low-density a-InGaZnO4 (ρ = 5.53 g/cm³), Zn atom (bonded to 4 O; 2.89 Å from the defect) at interstitial H (charge -1; as a hydroxyl; nearest metals Ga at 2.4 Å, In at 2.8 Å, In at 2.8 Å, Ga at 2.9 Å and Zn at 2.9 Å) by r²SCAN (remark: not checked against measurements; a learned potential made the glass; it may ionize in a larger cell; metals trap two of the electrons, and in HSE06 such forms are almost never as stable as charge +1; includes a lasting rearrangement of the glass; without the cell's charged background, about 0.2 eV higher per unit of positive charge; with the core hole its sign may differ) → initial-state contribution to the Zn 1s binding energy shift from the average over Zn atoms in the defect-free film 0.13 eV, initial-state Zn 1s core-level shift (CLS) from the same atom's binding energy in the pristine structure 0.10 eV